Calculated properties

## Ag2CdSiTe3S in Cm
derived from AMSET without the carriers' screening of phonons (r²SCAN's bands fitted to HSE06's, with spin-orbit coupling), and from the phonons' Boltzmann equation (r²SCAN+rVV10) results
peak figure of merit with holes at 300 K for the calculated lattice: 0.30

## Pb$_{3}$GeTe$_{3}$S in R3m, temperature: 300
derived from AMSET without the carriers' screening of phonons (r²SCAN's bands fitted to HSE06's, with spin-orbit coupling), and from the phonons' Boltzmann equation (r²SCAN+rVV10) results
peak figure of merit with holes at 300 K for the calculated lattice: 0.19

## ordered Hg$_{0.5}$Zn$_{0.5}$Se$_{0.5}$S$_{0.5}$ in R3m
derived from AMSET without the carriers' screening of phonons (r²SCAN's bands fitted to HSE06's, with spin-orbit coupling), and from the phonons' Boltzmann equation (r²SCAN+rVV10) results
peak figure of merit with holes at 300 K for the calculated lattice: 0.10

## monoclinic As$_{2}$Te$_{3}$, temperature: 300
derived from AMSET without the carriers' screening of phonons (r²SCAN's bands fitted to HSE06's, with spin-orbit coupling), and from the phonons' Boltzmann equation (r²SCAN+rVV10) results
peak figure of merit with holes at 300 K for the calculated lattice: 0.39

## GaRbSb$_{4}$ in Pnma, temperature: 300
derived from AMSET without the carriers' screening of phonons (r²SCAN's bands fitted to HSE06's, with spin-orbit coupling), and from the phonons' Boltzmann equation (r²SCAN+rVV10) results
peak figure of merit with holes at 300 K for the calculated lattice: 0.11

## Cu$_{2}$Ba$_{2}$O$_{5}$ in Pna2$_{1}$
derived from AMSET without the carriers' screening of phonons (r²SCAN's bands fitted to HSE06's, with spin-orbit coupling), and from the phonons' Boltzmann equation (r²SCAN+U) results
peak figure of merit with holes at 300 K for the calculated lattice: 0.02

## ordered Mg$_{0.75}$Hg$_{0.25}$As$_{4}$ in C2, temperature: 300
derived from AMSET without the carriers' screening of phonons (r²SCAN's bands fitted to HSE06's, with spin-orbit coupling), and from the phonons' Boltzmann equation (r²SCAN) results
peak figure of merit with holes at 300 K for the calculated lattice: 0.23

## ordered CdTe$_{0.875}$Se$_{0.125}$ in F$\bar{4}$3m
derived from AMSET without the carriers' screening of phonons (r²SCAN's bands fitted to HSE06's, with spin-orbit coupling), and from the phonons' Boltzmann equation (r²SCAN+rVV10) results
peak figure of merit with holes at 300 K for the calculated lattice: 0.05